Calculated properties

Crystal & Symmetry & Case & Method & Result & observed \\
\hline
AgIn & P-6m2 & +2.25% uniaxial strain along [11-20] & PBE & a-axis length 3.227 Å; cell length c 4.681 Å; volumetric mass density 8.597 g cm⁻³; mean nearest-neighbor separation 2.991 Å; minimum first-shell distance around Ag 2.991 Å; longest Ag–neighbour distance in the first coordination sphere 3.321 Å & - \\
hcp zinc & P6_3/mmc, no. 194 & - & PBEsol & a-axis length 2.609 Å; cell length c 4.797 Å; volumetric mass density 7.676 g cm⁻³; mean nearest-neighbor separation 2.609 Å; minimum first-shell distance around Zn 2.609 Å; longest Zn–neighbour distance in the first coordination sphere 2.832 Å & a = 2.665, c = 4.947 Å (293 K), density 7.1 g/cm³ (hcp, 298 K) \\
CoRh4Al5 & P4/m & at 10 GPa & PBEsol & a-axis length 6.484 Å; cell length c 2.910 Å; volumetric mass density 8.219 g cm⁻³; mean nearest-neighbor separation 2.485 Å; minimum first-shell distance around Co 2.454 Å; longest Co–neighbour distance in the first coordination sphere 2.454 Å & - \\
ordered PbSe0.5Te0.5 & P4mm, no. 99 & uniaxial [001] strain of +0.5% & r2SCAN & a-axis length 4.500 Å; cell length c 6.488 Å; volumetric mass density 7.850 g cm⁻³; mean nearest-neighbor separation 3.028 Å; minimum first-shell distance around Te 3.143 Å; longest Te–neighbour distance in the first coordination sphere 3.345 Å & - \\
Mo4S5Se3 & Pm & +0.8% biaxial strain in the (001) plane & PBE+D3(BJ) & a-axis length 5.573 Å; b 3.222 Å; cell length c 12.32 Å; volumetric mass density 5.861 g cm⁻³; mean nearest-neighbor separation 2.433 Å; minimum first-shell distance around Se 2.523 Å & - \\
Co3Ni5Si8 & Pm & - & PBE & a-axis length 5.256 Å; b 3.158 Å; cell length c 11.59 Å; volumetric mass density 5.997 g cm⁻³; mean nearest-neighbor separation 2.283 Å; conventional-cell β 90.06 deg & - \\
SnO2 & P3221 & at 8 GPa & PBE & a-axis length 4.886 Å; cell length c 5.804 Å; volumetric mass density 6.256 g cm⁻³; mean nearest-neighbor separation 1.962 Å; minimum first-shell distance around O 1.962 Å; longest O–neighbour distance in the first coordination sphere 1.991 Å & SnO2 (tetragonal, P42/mnm) at ambient pressure: density 6950 kg/m³ (293 K) \\
GeP & - & sheet & PBEsol & a-axis length 3.639 Å; b 21.05 Å; mean nearest-neighbor separation 2.338 Å; thickness between the outermost atoms 4.923 Å & - \\
ordered Ge0.875Si0.125 & P3m1, no. 156 & uniaxial [11-20] strain of -1.5% & PBEsol & a-axis length 3.987 Å; cell length c 13.11 Å; volumetric mass density 4.986 g cm⁻³; mean nearest-neighbor separation 2.430 Å; minimum first-shell distance around Ge 2.416 Å; longest Ge–neighbour distance in the first coordination sphere 2.472 Å & - \\
ordered WGe0.5Si1.5 & Cm, no. 8 & uniaxial [001] strain of +1% & r2SCAN & a-axis length 8.535 Å; b 3.233 Å; cell length c 6.552 Å; volumetric mass density 10.43 g cm⁻³; mean nearest-neighbor separation 2.598 Å; minimum first-shell distance around Si 2.579 Å & - \\
lithium mercury chromium fluoride (LiHgCrF6) & P-31c, no. 163 & - & PBE+U & a-axis length 5.241 Å; cell length c 9.941 Å & - \\
HfZrO4 & Pc & +1.5% biaxial strain in the (100) plane & PBE & a-axis length 5.030 Å; b 5.373 Å; cell length c 5.181 Å; volumetric mass density 7.915 g cm⁻³; mean nearest-neighbor separation 2.066 Å; minimum first-shell distance around Zr 2.047 Å & - \\
TiCo2Al & P4/mmm & - & PBEsol & a-axis length 4.059 Å; cell length c 2.896 Å; volumetric mass density 6.709 g cm⁻³; mean nearest-neighbor separation 2.493 Å & - \\
HfSeTe & P-6m2 & - & rev-vdW-DF2 & a-axis length 3.744 Å; cell length c 13.50 Å; volumetric mass density 7.806 g cm⁻³; mean nearest-neighbor separation 2.799 Å; minimum first-shell distance around Hf 2.722 Å; longest Hf–neighbour distance in the first coordination sphere 2.876 Å & - \\
Mo3Mn2FeB & Fd-3m & - & PBE & a-axis length 11.18 Å & - \\
WTi3CN3 & P3m1, no. 156 & - & PBE & a-axis length 2.931 Å; cell length c 10.96 Å; volumetric mass density 7.765 g cm⁻³; mean nearest-neighbor separation 2.136 Å; minimum first-shell distance around C 2.107 Å; longest C–neighbour distance in the first coordination sphere 2.185 Å & - \\